Computed values

Task: estimate the LDA result for trigonal Ga3P2As [P3m1, no. 156].
Answer: θ_D from the mean sound velocity 405.1 K

Task: estimate the rVV10 result for tetragonal ordered Sr0.5Ca0.5S [P4/mmm, no. 123].
Answer: θ_D from the mean sound velocity 385.0 K

Task: estimate the SevenNet-l3i5 (machine-learned potential) result for hexagonal ordered Si0.5Ge0.5 [P63/mmc, no. 194].
Answer: θ_D from the mean sound velocity 281.4 K

Q: What does PBE give for tetragonal Ni2CN [P4/mmm, no. 123]?
A: The θ_D from the mean sound velocity is 491.1 K.

Task: estimate the PBE result for trigonal ordered BeZnS1.5Se0.5 [P3m1, no. 156].
Answer: θ_D from the mean sound velocity 408.1 K

Task: estimate the PBEsol result for rhombohedral Na4HgAs2 [R-3m, no. 166].
Answer: θ_D from the mean sound velocity 184.6 K

Task: estimate the PET-OMat-S+D3(BJ) (machine-learned potential) result for monoclinic ordered Ga0.75In0.25As0.75Sb0.25 [Cm, no. 8].
Answer: θ_D from the mean sound velocity 272.2 K

Q: What does PET-MAD-S 1.6 (machine-learned potential) give for orthorhombic ordered Ga0.5Al0.5P [Pmn21, no. 31]?
A: The θ_D from the mean sound velocity is 470.0 K.

Q: What does PBEsol give for cubic MnSe [Fm-3m, no. 225] (at 3 GPa)?
A: The θ_D from the mean sound velocity is 320.5 K.
Experiment gives MnSe (cubic, Fm-3m) at ambient pressure a Debye temperature of 360 K.

Task: estimate the PBE result for Pt2LiZn [P4/mmm].
Answer: θ_D from the mean sound velocity 274.7 K

Q: What does PBE give for orthorhombic CdCu3S3Se [Amm2, no. 38]?
A: The θ_D from the mean sound velocity is 211.3 K.

Task: estimate the PBEsol+D3(BJ) result for tetragonal B2SbAs [P-4m2, no. 115].
Answer: θ_D from the mean sound velocity 559.7 K

Task: estimate the PBE result for marcasite-type FeSe2.
Answer: θ_D from the mean sound velocity 459.7 K
In experiments on it, the Debye temperature is 366 K (calorimetric, near 0 K, from T^3 law).

Q: What does PBEsol give for tetragonal HfTaC2 [P4/mmm, no. 123]?
A: The θ_D from the mean sound velocity is 584.4 K.

Task: estimate the SevenNet-0 (machine-learned potential) result for monoclinic TiSiP2O [Cc, no. 9].
Answer: θ_D from the mean sound velocity 286.9 K

Task: estimate the PBEsol result for tetragonal ZrSiC2 [P4/mmm, no. 123].
Answer: θ_D from the mean sound velocity 738.9 K

Task: estimate the PBEsol result for monoclinic ordered KO3I0.5Br0.5 [Cm, no. 8].
Answer: θ_D from the mean sound velocity 264.0 K

Q: What does PET-OMAD-S (machine-learned potential) give for hexagonal AuAg [P-6m2, no. 187]?
A: The θ_D from the mean sound velocity is 203.6 K.

Q: What does PBE give for tetragonal SnAlAsSe [P4/mmm, no. 123]?
A: The θ_D from the mean sound velocity is 301.8 K.

Task: estimate the optB88-vdW result for wurtzite SiC.
Answer: θ_D from the mean sound velocity 1152 K
In experiments on SiC (3C, F-43m), the Debye temperature is 1200 K.

Task: estimate the r²SCAN+D3(BJ) result for orthorhombic ordered In0.25Al0.75Sb0.5As0.5 [Amm2, no. 38] (on the lattice of GaAl3Sb2As2).
Answer: θ_D from the mean sound velocity 301.7 K

Task: estimate the PET-OMat-S (machine-learned potential) result for monoclinic Sn3Ge8C [Pm, no. 6].
Answer: θ_D from the mean sound velocity 276.5 K

Task: estimate the SevenNet-l3i5 (machine-learned potential) result for orthorhombic ordered In0.4Ga0.4Al0.2Sb [Imm2, no. 44].
Answer: θ_D from the mean sound velocity 181.8 K

Q: What does PBEsol give for HfNbC2 [P4/mmm]?
A: The θ_D from the mean sound velocity is 643.3 K.

Task: estimate the MACE-MPA-0 (machine-learned potential) result for In3Ga2AlP6 [Cm].
Answer: θ_D from the mean sound velocity 345.0 K

Task: estimate the LDA result for orthorhombic ZnAl2S2Se2 [Cmm2, no. 35].
Answer: θ_D from the mean sound velocity 341.1 K

Q: What does vdW-DF give for rhombohedral Li2BiNbO6 [R-3, no. 148]?
A: The θ_D from the mean sound velocity is 487.5 K.

Q: What does PBE give for trigonal ordered Al0.5Ga0.5N [P3m1, no. 156]?
A: The θ_D from the mean sound velocity is 727.2 K.

Task: estimate the PBEsol+D3(BJ) result for tetragonal ordered Cd0.8Mg0.2Se [I-4m2, no. 119].
Answer: θ_D from the mean sound velocity 181.9 K

Task: estimate the GFN1-xTB (tight binding) result for hexagonal InP [P63/mmc, no. 194].
Answer: θ_D from the mean sound velocity 321.1 K
Measurements on InP (F-43m) find a Debye temperature of 425 K (quoted as acoustic-phonon Debye temperature, approximate).

Task: estimate the PET-OMat-S (machine-learned potential) result for orthorhombic In5NP3As [Imm2, no. 44].
Answer: θ_D from the mean sound velocity 286.7 K

Q: What does PBEsol give for tetragonal PbHgSSe [P4/mmm, no. 123]?
A: The θ_D from the mean sound velocity is 186.8 K.